DFT results

## ferroelectric Pca2_1 Hf$_{0.5}$Zr$_{0.5}$O$_2$(001) film sandwiched between W(110) electrodes under short-circuit conditions, 8 cation planes thick, ordered alloy, bcc W strained to fit the film, single domain, polarization counted from cubic fluorite, with Ge in place of all the outermost cations at its top interface, polarized away from the top interface
r2SCAN+rVV10 results
remark: not checked against measurements; an interface reacted
change in electron barrier height at the top interface relative to the stoichiometric interface: 1.16 eV

## SiO$_2$(101)-supported Re_4 (α-cristobalite phase, 2.4 –OSiMe3 and 2.4 –OH per nm² of surface), lowest form found, unreacted with the surface
r2SCAN+rVV10 results
remark: this method missed its lab check; an atom lies within the surface; may include a change of the surface itself; rests on an intact structure that is metastable against reacting with the surface
energy released per atom when isolated adatoms aggregate into the cluster (positive if exothermic): 3.17 eV
dissociation energy for loss of one atom as an isolated adatom: 5.18 eV

## amorphous Al$_2$O$_3$/amorphous InGaZnO$_4$ heterostructure, added F atom (bonded to 1 Al at 1.76 Å and 1 In at 2.28 Å with an angle of 134°; 0.4 Å into the amorphous Al2O3 from the interface) at an O vacancy with added H and F (charge +2; 0.1 Å into the amorphous Al2O3 from the interface) in a stack
r2SCAN ΔSCF on HSE06 geometries results
remark: atoms' shifts narrowly missed their lab check; one small model of the interface; includes a wider rearrangement of the stack
core-level F 1s binding energy (on a scale that puts the mean O 1s line of the amorphous Al2O3 at 531 eV, calibrated to one measured line of each element): 686.79 eV

## C-type Y$_2$O$_3$, pair made of an oxygen interstitial and a hafnium atom occupying an yttrium lattice site, charge -1, on the Y site with 6 O at 2.25 to 2.33 Å, atom: O with 1 Hf at 2.06 Å, 3 Y at 2.26 to 2.29 Å and 4 O at 2.50 to 2.66 Å, part of the defect
r²SCAN results
QTAIM atomic charge of O in the ground state: -1.36 e
Δq$_{Bader}$(O) relative to the pristine bulk: 0.11 e

## rhombohedral LaAlO$_3$, silver atom occupying an aluminum lattice site, with the pure elements as reservoirs
r2SCAN with HSE06 band edges results
remark: not checked against measurements
formation energy with the Fermi level at midgap: 10.41 eV
ground-state defect charge for E$_F$ − E$_V$ = E$_g$/2: -1 e

## c-In$_2$O$_3$, pair made of a magnesium atom occupying an indium lattice site and a gallium atom occupying an indium lattice site, charge 0, spin 1/2, on the In site with 6 O at a mean 2.18 Å and the In site with 6 O at a mean 2.19 Å, about C1 symmetry
HSE06 results
remark: a lower, rearranged state exists
total spin population on the Ga atoms: -0.01 electrons
total spin population on the In atoms: -0.01 electrons
total spin population on the Mg atoms: -0.01 electrons
total spin population on the O atoms: 1.03 electrons

## tetragonal GeO$_2$, nickel atom occupying a germanium lattice site, charge -1, spin 1/2, about D2h symmetry, nucleus: Ge with 6 O at 1.85 to 1.92 Å, 2.84 Å from the atom with the most spin, mean of 2 alike
PBEsol on HSE06 geometries results
remark: the isotropic part lacks core polarization
⁷³Ge isotropic HF parameter a: 1.96 MHz
⁷³Ge anisotropic hf coupling A$_{aniso}$ (A∥ = A$_{iso}$ + 2A_aniso): -0.11 MHz

## cyclo[CH(O)CHCHCHCHCH]* → cyclo[CCHCH(O)CHCHCH]* + H* on W(110)
optB88-vdW//rev-vdW-DF2 results
remark: the same calculation in rev-vdW-DF2 missed its lab check
energy barrier for the surface reaction from the adsorbed initial state: 0.70 eV

## β-ZrF$_4$(100) slab, ligand transfer F* + SiCl4 → Cl* + SiFCl3, which hands Cl to a top Zr atom (originally bonded to 6 F; already with 2 Cl in place of as many F), 1.54 nm² cell
r2SCAN+rVV10 results
remark: not checked against measurements; includes a rearrangement after desorption; other bonds change too
desorption energy of the volatile product: -0.46 eV

## single Br atom + free-standing monolayer h-BN with a 6-atom, one-ring pore and 6 rim atoms each terminated by one H
r2SCAN+rVV10 results
remark: the atom probably desorbs more easily than it passes
zero-point-energy correction to the through-sheet barrier measured from the adsorption minimum: 0.01 eV

## aqueous ligand substitution [Ga(H$_2$O)$_6$]³⁺ + C$_4$H$_{13}$N$_3$ → [Ga(C$_4$H$_{13}$N$_3$)(H$_2$O)$_3$]³⁺ + 3 H$_2$O, ligand, in any protonation state: diethylenetriamine
PBE0-D3(BJ)/SMD//B3LYP-D4 with no outer waters results
remark: the same calculation in ωB97M-V/SMD missed its lab check; the method's mean absolute error on like measurements is 10.0 log units
log₁₀ K$_{bind}$ (25 °C): 29.6

## isolated Mg impurity on an outermost-layer site of the (111) surface of ferromagnetic Ni
r2SCAN+rVV10 on rescaled rev-vdW-DF2 geometries results
remark: the same calculation in rev-vdW-DF2 missed its lab check on pure metals
substitution energy of Mg for Ni relative to solid Mg and ferromagnetic bulk Ni: -0.76 eV
ΔE$_{seg}$ (this site minus the equivalent site at 4.0 Å depth): -0.90 eV

## O vacancy with added N near the amorphous HfO$_2$/amorphous InGa$_3$Zn$_2$O$_8$ interface, 5.8 Å into the amorphous HfO2 from interface 1
TASK results
remark: one site in one model; shallow levels aren't counted; the defect moves or rebonds away from this site; includes a wider rearrangement of the stack; a more oxidized form may be more stable
energetically favored charge state with the Fermi level at the top of the valence band of amorphous InGa$_3$Zn$_2$O$_8$: 5 e

## bare AlN(10-10), C atom (bonded to H, 2 C and Ru; one of 7 alike) of intact adsorbed Ru(EtCp)2, coverage 0.59 per nm²
PBEsol ΔSCF on r2SCAN+rVV10 geometries results
remark: not checked against measurements; partly dissociated, with a bond stretched by over 18%
core-level C 1s binding-energy shift (relative to C bonded to H, 2 C and Ru in gaseous Ru(EtCp)2, a mean over 7 such atoms): -0.45 eV

## interstitial H in amorphous InGaZnO4 of low density (4.75 g/cm³), 168-atom sample no. 4
DD-PBE0 results
remark: a learned potential made the glass; the activation energy is too high, to judge by measurements
effective long-range hopping barrier with the deepest site as energy zero, charge +1: 1.28 eV

## Nb2N in P-31m, Cd on N's site, the lowest of the inequivalent sites, rich limits set by the pure elements or spontaneous vacancies, ignoring other compounds
PBEsol on r2SCAN geometries results
remark: not checked against measurements
heat of solution of bulk cadmium at the Nb-rich limit: 6.49 eV
heat of solution of bulk cadmium at the N-rich limit: 9.71 eV

## a-Ga-Zn-O (cation ratio Ga:Zn = 1:1), Ga atom (bonded to 4 O at 1.83 to 1.88 Å) (the 3rd highest in coupling of 3 such), defect-free, quenched sample 6
r²SCAN results
remark: such values missed their lab check; a learned potential made the glass
⁷¹Ga NMR quadrupolar coupling parameter C_Q: -17.3 MHz
electric field gradient asymmetry parameter: 0.89

## A-type La$_2$O$_3$, pair made of an oxygen interstitial and a germanium atom occupying a lanthanum lattice site, charge -1, on the O site with 4 La at 2.37 to 2.45 Å
r²SCAN results
2-atom average of the La net atomic charge (Bader) at 4.7 Å from the defect center: 2.12 e
La Bader charge (one atom, 5.0 Å from the defect center): 2.08 e
O Bader charge (one atom, 5.1 Å from the defect center): -1.33 e
3-atom average of the La net atomic charge (Bader) at 6.2 Å from the defect center: 2.08 e

## bare (110)-oriented Mo, band of the twist of CH2 bonded to C and Ru (mixed with the rock of CH2 bonded to C and Ru; the lower in wavenumber of 2 such; one mode per cell) at the reacting site after the step Ru(dmbd)(CO)3 → Ru(dmbd)(CO)2* + CO* (dmbd = 2,3-dimethylbutadiene), 1.1 nm² cell
rev-vdW-DF2 results
remark: not checked against measurements; the product may have lower forms
infrared intensity per cell for polarization perpendicular to the surface: 0.4 km/mol

## Co substituting for Mo at the coincidence interface of tetragonal MoSi2(110) with β-Si3N4(0001), one solute atom per 0.53 nm², matched at 3:1 surface cells, rotated by 29.9°, Si3N4 strained by 3.1% and 2.8%
PBEsol results
remark: not checked against measurements; an idealized interface, with no sites tried inside the Si3N4
min E$_{seg}$ vs. substitutional solute in bulk MoSi$_2$ (E$_{seg}$ < 0: segregation favored): -3.01 eV

## Si$_{0.5}$Ge$_{0.5}$(100) bearing OH at the Si end and H at the Ge end of each dimer, zigzagging along the dimer row, band of the Si-O stretch of O bonded to Hf and Si (mixed with the Hf-O stretch of O bonded to Hf and Si; one mode per cell) at the reacting site after the step O-H* + HfCl4 → O-HfCl3* + HCl, 1.2 nm² cell
r2SCAN+rVV10 results
remark: one random arrangement of the alloy; the product may have lower forms
harmonic frequency: 972 1/cm
harmonic wavenumber ν̃ of the deuterated analogue (D instead of H): 971 1/cm

## amorphous In-Ga-Zn oxide (In:Ga:Zn = 1:4:1), Ga atom (bonded to 5 O; 3.61 Å from the defect) at interstitial H (charge -1; as H on metal; nearest metals Ga at 1.5 Å, Ga at 2.6 Å, Ga at 2.6 Å, In at 2.9 Å and Zn at 3.2 Å)
r²SCAN results
remark: such values missed their lab check; a learned potential made the glass; usually not the lowest form at this charge; includes a lasting rearrangement of the glass
⁷¹Ga NMR quadrupolar coupling parameter C_Q: 15.6 MHz
electric field gradient asymmetry parameter: 0.89

## Pt(111)/wz-AlN(0001)/Pt(111) heterostructure under short-circuit conditions, 8 cation planes thick, fcc Pt strained to fit the film, abrupt single-domain model, with 1 N removed and 1 O added for each outermost cation at its top interface, polarized away from the top interface
LDA on r2SCAN+rVV10 geometries results
remark: the same calculation in HSE06 missed its lab check; an electrode reconstructed
n-type Schottky barrier with polarisation pointing away from the interface: 2.45 eV
Φ$_n$ (P pointing toward the interface): 3.04 eV
hole SBH at the interface on the tail side of the polarization vector: 1.90 eV
hole injection barrier at the electrode to which the polarization points: 1.31 eV

## unsaturated bond on a Ga atom bonded to three N atoms, close to the interface of SiO$_2$ on the polar faces of GaN, 0.7 Å into the GaN from interface 1, the Ga face, (0001), of GaN against SiO2, total charge 0, reaction: among the atoms of Ga-H + H2O, a step that breaks Ga-H and O-H and forms Ga-O, Ga-H and H-H
r²SCAN results
remark: one path at one site in one model; a more direct path may be much lower; only H's modes are counted, with one too many at the saddle; not checked against measurements
forward-barrier shift from zero-point motion with hydrogen: -0.081 eV
ZPE correction to the forward barrier (D): -0.057 eV
zero-point contribution to the barrier of the back reaction with hydrogen: 0.005 eV
ZPVE correction to the reverse reaction barrier with D: 0.003 eV
change in reaction energy due to zero-point energy, for hydrogen: -0.085 eV
ΔZPE of reaction for D: -0.060 eV